Computed values

compound	space group	functional	result	measured
ThCr2Si2-type RbCo2Se2	I4/mmm	r2SCAN	density 5.46 g/cm³; energy above competing phases 55 meV/atom; cohesive energy 3.65 eV/atom	-
Pt2Ag2Be	#194	r2SCAN	density 13.95 g/cm³; cohesive energy 4.50 eV/atom; states at Fermi level 0.33 per eV per atom	-
Ta2WCN2	#156	r2SCAN	density 15.16 g/cm³; energy above competing phases 80 meV/atom; cohesive energy 7.73 eV/atom; states at Fermi level 0.07 per eV per atom	-
W5Mo	P-3m1	r²SCAN+rVV10	density 17.84 g/cm³; energy above competing phases 5 meV/atom; cohesive energy 8.00 eV/atom; states at Fermi level 0.44 per eV per atom	-
Ti4Nb4C5N3	#166	r2SCAN	density 6.59 g/cm³; cohesive energy 7.21 eV/atom; states at Fermi level 0.342 per eV per atom	-
MgSc6S8	#225	r²SCAN+rVV10	density 3.29 g/cm³; energy above competing phases 15 meV/atom; cohesive energy 5.58 eV/atom; states at Fermi level 0.30 per eV per atom	-
CsPrMgCd2S5	P3m1	r2SCAN	density 4.15 g/cm³; energy above competing phases 26 meV/atom	-
Ca4Sb2S	I-42d	r²SCAN+rVV10	density 3.71 g/cm³; energy above competing phases 68 meV/atom; cohesive energy 4.02 eV/atom	-
RhBi	#191	rev-vdW-DF2	density 11.88 g/cm³; states at Fermi level 0.781 per eV per atom	RhBi (P63/mmc): density = 12.5 g/cm³ (X-ray)
Mg5In2Ga	#140	r2SCAN	density 3.99 g/cm³; energy above competing phases 43 meV/atom; cohesive energy 2.13 eV/atom; states at Fermi level 0.42 per eV per atom	-
LiMgB3C3	#182	r2SCAN	density 2.37 g/cm³; energy above competing phases 33 meV/atom; cohesive energy 5.86 eV/atom	-
potarite (PdHg)	#123	r2SCAN	density 14.55 g/cm³; energy above competing phases -23 meV/atom; cohesive energy 2.50 eV/atom; states at Fermi level 0.25 per eV per atom	density = 15.09 g/cm³ (potarite, calculated from cell, X-ray)
Mn6WO12	#148	r2SCAN	density 5.99 g/cm³; energy above competing phases 67 meV/atom; cohesive energy 5.31 eV/atom	-
zinc-blende ZnO	-	r2SCAN	density 5.70 g/cm³; energy above competing phases 9 meV/atom; cohesive energy 3.76 eV/atom	ZnO (P63mc): cohesive energy = 173.8 kcal/mol (atomization energy per formula unit); ZnO (zincite, P63mc): density = 5.6 g/cm³
La4TiV4O15	#15	r2SCAN	density 6.01 g/cm³; energy above competing phases 34 meV/atom; cohesive energy 6.67 eV/atom	-
ZnGaSnAs3	#8	r²SCAN+rVV10	density 5.49 g/cm³; energy above competing phases 11 meV/atom; cohesive energy 3.18 eV/atom	-